DFT results

| Compound | Space group | Case | Method | Remark | Result |
|---|---|---|---|---|---|
| Mn2NiO3 | P-3m1 | - | DFT-PBEsol | - | N(E) within ~0.2 eV of E_F 1.036 states/eV per atom; spin polarisation in the vicinity of the Fermi level -31.12 %; largest on-site spin moment 4.162 Bohr magnetons |
| Ni4GeSi3 | No. 6 | - | optB88-vdW | - | N(E) within ~0.2 eV of E_F 0.307 states/eV per atom |
| FeCoNi | I4mm | - | DFT-PBEsol | - | theoretical band-gap energy 0.00 eV |
| H2CoO2 | P-3m1 | -0.5% biaxial strain in the (0001) plane | rev-vdW-DF2 | doubtful: the average over energy may be far from the value at the Fermi level itself, and can even change the other way | N(E) within ~0.2 eV of E_F 0.892 states/eV per atom |
| cubic perovskite TiPbO3 | - | initial space group: Pm-3m | SCAN | - | theoretical band-gap energy 2.02 eV |
| PbAs2S4 | No. 62 | -0.75% (010) biaxial strain | PBEsol0 | - | theoretical smallest direct gap 2.175 eV |
| Zr2CN | No. 166 | -1% (0001) biaxial strain | DFT-PBEsol | - | (0001) out-of-plane strain 0.637 % |
| SnHfO2Se2 | No. 65 | under 16 GPa | DFT-PBEsol | - | lattice constant a 6.634 Å; lattice parameter b 8.945 Å; unit-cell parameter c 3.217 Å; volumetric mass density 8.475 g cm⁻³; nearest-neighbor distance averaged over all atoms 2.198 Å; Se-site bond length averaged over the 3 nearest neighbours 2.524 Å |
| AuCu2Sn3 | Cm | +1.5% biaxial strain in the (001) plane, other dimensions held | DFT-PBE | - | N(E) within ~0.4 eV of E_F 0.391 states/eV per atom; total energy per atom referenced to zero strain 4.708 meV/atom; avg. in-plane stress (+ = tension) 2.317 GPa |
| Na6SbBi | No. 187 | - | hybrid DFT (HSE06) | - | theoretical band-gap energy 0.48 eV |
| NbTaLi2Se6 | No. 83 | - | DFT-PBEsol | - | N(E) within ~0.2 eV of E_F 0.262 states/eV per atom |
| Cd2HgTe3 | No. 156 | - | DFT-PBEsol | doubtful | Voigt–Reuss–Hill shear modulus 11.18 GPa; polycrystalline Young's modulus (Hill) 30.69 GPa; single-crystal elastic constant C11 58.80 GPa; single-crystal elastic constant C12 35.48 GPa; single-crystal elastic constant C13 27.30 GPa; single-crystal elastic constant C33 65.36 GPa |